{"formula": "FeCoMg14O16", "sg": "Pmmm, #47", "xc": "HSE06", "theoretical VBM–CBM gap [eV]": 3.32}
{"formula": "SnY3K3S8", "sg": "R-3m, #166", "xc": "HSE06", "theoretical VBM–CBM gap [eV]": 1.68}
{"formula": "Pu3MgK2O12", "sg": "P-1, #2", "xc": "HSE06", "theoretical VBM–CBM gap [eV]": 2.51}
{"formula": "TiP2H8Br6", "sg": "P-3m1, #164", "xc": "HSE06", "theoretical VBM–CBM gap [eV]": 2.77}
{"formula": "Bi3Ba4NaO12", "sg": "Im-3m, #229", "xc": "GW (G0W0 from r²SCAN)", "theoretical VBM–CBM gap [eV]": 2.35}
{"formula": "AuBiTe2", "sg": "R-3m, #166", "xc": "HSE06", "theoretical VBM–CBM gap [eV]": 0.00}
{"formula": "BiCsF4", "sg": "Cmcm, #63", "xc": "HSE06", "theoretical VBM–CBM gap [eV]": 4.66}
{"formula": "Bi4Mg2Sr3Li2", "sg": "P-3m1, #164", "xc": "HSE06", "theoretical VBM–CBM gap [eV]": 1.12}
{"formula": "Ir3CoYb2", "sg": "R-3m, #166", "xc": "r2SCAN", "theoretical VBM–CBM gap [eV]": 0.00}
{"formula": "TiCu2Na2Te4", "sg": "C2/m, #12", "xc": "HSE06", "theoretical VBM–CBM gap [eV]": 0.00}
{"formula": "Na4DyPu3S8", "sg": "R-3m", "xc": "HSE06", "remark": "4f levels left out", "theoretical VBM–CBM gap [eV]": 2.32}
{"formula": "Fe5O7", "sg": "Cm, #8", "xc": "HSE06", "theoretical VBM–CBM gap [eV]": 0.79}